Computed values

We ran r²SCAN on hexagonal MoP (No. 187) (WC-type phase, stretched in the [10-10] direction under uniaxial stress conditions) and found that its d_min(Mo–P) at peak stress (neighbor pairs of the unstrained lattice) is 2.48 Å and its maximum Mo–P bond length at peak stress (bonds as defined in the unstrained crystal) is 2.62 Å.
When gaseous Mo(PF3)4⁻ (doublet, anion of: tetrakis(trifluorophosphine)molybdenum) is calculated with ωB97X-D3(BJ), the shortest distance from the central molybdenum atom to a ligand phosphorus atom is 2.189 Å, the longest Mo–P distance from the central atom to a ligand is 2.290 Å, the smallest ∠(P–Mo–P) is 86 degrees and the largest phosphorus–molybdenum–phosphorus bond angle is 166 degrees.
When gaseous Mo(PF3)4 (name: tetrakis(trifluorophosphine)molybdenum) is calculated with ωB97X-D3(BJ), the shortest distance from the central molybdenum atom to a ligand phosphorus atom is 2.205 Å, the longest Mo–P distance from the central atom to a ligand is 2.332 Å, the smallest ∠(P–Mo–P) is 88 degrees and the largest phosphorus–molybdenum–phosphorus bond angle is 180 degrees.